First-principles data

At the PET-OMat-S (machine-learned potential) level, Ga_Si (3-fold site) in PtLaSi2 in C2/c (on 1 of 16 sublattice sites) shows a substitution energy of 0.20 eV.